{"formula": "MoTeO6", "sg": "R-3", "xc": "r2SCAN meta-GGA", "formation energy [eV per atom]": -1.45}
{"formula": "TlMn2OF7", "sg": "Imm2", "xc": "r2SCAN+U", "formation energy [eV per atom]": -2.35}
{"formula": "Sr2AlAsO6", "sg": "Fm-3m", "xc": "r2SCAN meta-GGA", "formation energy [eV per atom]": -2.69}
{"formula": "PrAuBi2", "sg": "P4/nmm", "xc": "r2SCAN+rVV10", "formation energy [eV per atom]": -0.67}
{"formula": "LiCoMoCl6", "sg": "P321", "xc": "r2SCAN+U+rVV10", "formation energy [eV per atom]": -1.35}
{"formula": "Pt2AlBr7", "sg": "P-1", "xc": "r2SCAN+D4", "formation energy [eV per atom]": -0.63}
{"formula": "MnScO3", "sg": "Cc", "xc": "r2SCAN meta-GGA", "formation energy [eV per atom]": -2.92}
{"formula": "PdSe2I6", "sg": "P-1", "xc": "r2SCAN+rVV10", "formation energy [eV per atom]": -0.07}
{"formula": "KEu2Ta3O10", "sg": "P4/mmm", "xc": "r2SCAN meta-GGA", "formation energy [eV per atom]": -3.16}
{"formula": "RaPtO3", "sg": "P63mc", "xc": "r2SCAN meta-GGA", "formation energy [eV per atom]": -1.67}
{"formula": "Sr8Fe2P2S7", "sg": "C2/m", "xc": "r2SCAN+rVV10", "formation energy [eV per atom]": -1.98}
{"formula": "LiBaPO4", "sg": "P63", "xc": "HSE06 hybrid DFT", "formation energy [eV per atom]": -2.82}
{"formula": "Sr2Zn2As3", "sg": "C2/m", "xc": "DFT (PBE)", "formation energy [eV per atom]": -0.79}
{"formula": "YScSe3", "sg": "Pnma", "xc": "r2SCAN meta-GGA", "formation energy [eV per atom]": -2.06}
{"formula": "Ti3InC2", "sg": "P63/mmc", "xc": "r2SCAN meta-GGA", "formation energy [eV per atom]": -0.89}
{"formula": "CsMn3Te4", "sg": "P2", "xc": "DFT (PBE)", "formation energy [eV per atom]": -0.38}
{"formula": "RbVTcO5", "sg": "C2/c", "xc": "r2SCAN+U", "formation energy [eV per atom]": -2.12}
{"formula": "Li3ZnInSi2", "sg": "P63mc", "xc": "r2SCAN+rVV10", "formation energy [eV per atom]": -0.22}
{"formula": "BaTcTeO6", "sg": "P2/c", "xc": "r2SCAN meta-GGA", "formation energy [eV per atom]": -1.81}
{"formula": "NaBaAlH6", "sg": "F-43m", "xc": "r2SCAN meta-GGA", "formation energy [eV per atom]": -0.38}
{"formula": "WMnFe2", "sg": "F-43m", "xc": "DFT (PBE)", "formation energy [eV per atom]": 0.05}
{"formula": "SmI3", "sg": "R-3", "xc": "r2SCAN+rVV10", "formation energy [eV per atom]": -1.62, "experiment": "formation enthalpy -148.2 kcal/mol (298 K)"}
{"formula": "Na3GdO3", "sg": "Pmmm", "xc": "r2SCAN meta-GGA", "formation energy [eV per atom]": -2.22}
{"formula": "KAuI3", "sg": "P21/c", "case": "no spin", "xc": "r2SCAN+rVV10", "formation energy [eV per atom]": -0.73}
{"formula": "BeBON", "sg": "R3m", "xc": "DFT (PBE)", "formation energy [eV per atom]": -1.83}
{"formula": "Chevrel-phase BaMo6S8", "xc": "r2SCAN meta-GGA", "formation energy [eV per atom]": -1.07}
{"formula": "LaYMg2Co4", "sg": "Pmm2", "xc": "r2SCAN meta-GGA", "formation energy [eV per atom]": -0.06}
{"formula": "ordered MnSe0.4S0.6", "sg": "C2", "xc": "r2SCAN+rVV10", "formation energy [eV per atom]": -1.02}
{"formula": "CaNi3O6", "sg": "C2/m", "xc": "r2SCAN+rVV10", "formation energy [eV per atom]": -1.55}
{"formula": "K2Mn2V9O17", "sg": "P1", "xc": "r2SCAN+U", "formation energy [eV per atom]": -2.38}
{"formula": "CuMnVO4", "sg": "Cmcm", "xc": "r2SCAN+rVV10", "formation energy [eV per atom]": -2.02}
{"formula": "GeSi2O6", "sg": "C2/c", "xc": "DFT (PBE)", "formation energy [eV per atom]": -2.37}